Calculated properties

Calculations on GeSi₂N₄ in R3m, rhombohedral with DFT-PBE yield a computed maximum bandgap in the neighbourhood of the Fermi energy of 2.637 eV and a computed E_gap (HOMO-LUMO) of 2.637 eV.
Calculations on the (11-20) In₂NSb surface in R3m, rhombohedral (7.8 Å slab) with DFT-PBEsol yield a specific surface energy of 0.2 J/m^2.
Calculations on the (001) surface of NiSbSe in P213 (9.0 Å film) with WC yield a vacuum work function of 4.5 eV.
Calculations on the (110) LuTiN₂ surface in P4/mmm, tetragonal (8.9 Å slab) with MACE-MPA-0 (machine-learned potential) yield a specific surface energy of 1.1 J/m^2.
Calculations on 2H-aluminium phosphide with revPBE yield a computed E_gap of 2.0 eV. In experiments on AlP (phase not stated), the band gap is 2.45 eV (approximate).
Calculations on a neutral S vacancy defect in Ga₂S₂Te in I4₁md, tetragonal (30 atoms per supercell) with DFT-PBE yield a computed maximum bandgap in the neighbourhood of the Fermi energy of 1.430 eV and a computed E_gap (HOMO-LUMO) of 1.430 eV.
With DFT-PBEsol, we obtain for Sc₂Al₃GaN₆ in Cm, monoclinic a ρ of 4.706 g/cm^3, a mean NN distance of 2.067 Å, a cell length a of 15.51 Å, a lattice constant b of 3.000 Å, a lattice parameter c of 5.221 Å and an angle between the a and c axes of the conventional cell of 109.4 °.
With DFT-HSE06, we obtain for a freestanding sheet of ordered In₀.₅Ga₀.₅S in R3m, rhombohedral (3-layer slab) (remark: doubtful) a valence band maximum below the vacuum level of 5.9 eV.